At the PW91 level, CoNi3GeSi3 [Pm] (remark: doubtful: it includes the strain energy of another functional's geometry) shows an energy of formation of -0.44 eV/atom. According to DFT-PBEsol, Cd4MgSe5 [I-4m2, tetragonal] has an energy of formation of -0.69 eV/atom. At the DFT-PBE level, CuPt-ordered Ga2AsSb [R3m] shows a volume of 27.5 Å³/atom. At the DFT-PBE level, zinc-blende aluminum nitride shows a calculated band gap of 3.31 eV. Measurements on it find a band gap of 5.34 eV (zincblende).